initially clean Cu(111) with 6.1 F atoms added per nm², recoil ejection of CuF from the surface, 5.356 eV outward recoil normal to the surface applied to all of CuF including shared ligands, one trajectory, 9 Cu-Cu and 2 F-Cu bonds to the surface, Cu 1.44 Å below the highest atom, A = 0.66 nm², T = 0 K by r²SCAN molecular dynamics (remark: may be off, as the trajectory didn't conserve energy well) => change in potential energy ΔU at t = 15.46 fs 0.68 eV, change in potential energy ΔU at t = 31.11 fs 1.29 eV, change in potential energy ΔU at t = 47.9 fs 2.17 eV, change in potential energy ΔU at t = 70.34 fs 3.05 eV, change in potential energy ΔU at t = 93.23 fs 3.56 eV, change in potential energy ΔU at t = 119.38 fs 3.93 eV
tetragonal α-cristobalite SiO2(101) with 4.9 singly hydroxylated Si per nm², one impact of a neutral 50 eV Ar atom, incident along the normal, aimed at a point 0.1 Å from the highest Si atom, on a line that passes 0.87 Å from O at the top and 1.68 Å from H 0.1 Å above the top, slab at 0 K, depths below the host's highest atom, negative above it by r²SCAN molecular dynamics (remark: one trajectory, not a mean) => change in potential energy ΔU at t = 0.8 fs 0.00 eV, change in potential energy ΔU at t = 5 fs 0.16 eV, change in potential energy ΔU at t = 9.2 fs 1.65 eV, change in potential energy ΔU at t = 13.4 fs 8.12 eV, change in potential energy ΔU at t = 19 fs 10.02 eV, change in potential energy ΔU at t = 25.6 fs 13.59 eV